| formula | symmetry | case | functional | density of states within about 0.4 eV of the Fermi energy [states/eV per atom] |
|---|---|---|---|---|
| SrRuCoAs2 | I-4m2 | neutral Sr vacancy, 25-atom cell | GGA-PBEsol | 0.425 |
| Sc2TiNbGe2 | P-4m2 | Ta substitutional on Sc, 1/8 substitution | r²SCAN | 0.662 |